Ta2O5 in Cmmm, +1% uniaxial strain along [010] by PBEsol -> lowest zone-centre optic mode frequency (negative when imaginary) 31.73 1/cm
O2 Se1 Zn1 Zr1 in P4/mmm by MACE-MPA-0 (machine-learned potential) -> lowest zone-centre optic mode frequency (negative when imaginary) -235.0 1/cm